Computed values

An O atom (bonded to 3 In and 1 Ga; 3.14 Å from the defect) at interstitial H (charge -1; as a hydroxyl; nearest metals In at 2.4 Å, In at 2.5 Å, In at 2.8 Å, In at 2.9 Å and In at 2.9 Å) in amorphous phase of In-Ga-Zn-O with 4:1:1 cation stoichiometry was studied in r2SCAN meta-GGA (remark: such values missed their lab check; a learned potential made the glass; it may ionize in a larger cell; metals trap two of the electrons, and in HSE06 such forms are almost never as stable as charge +1; includes a lasting rearrangement of the glass), where its C_Q(¹⁷O) equals 2.70 MHz and its η_Q equals 0.52.
COF2 on the hydroxylated (0001) face of alpha-phase Al2O3 bearing 15.3 bridging OH nm⁻² (molecular adsorption, coverage 0.73 nm⁻²) was studied in r2SCAN+rVV10, where its shortest H···O hydrogen-bond distance (surface O-H donor) equals 2.09 Å, its largest change in C-O bond length on adsorption equals 0.009 Å and its largest change in C-F bond length on adsorption equals 0.002 Å.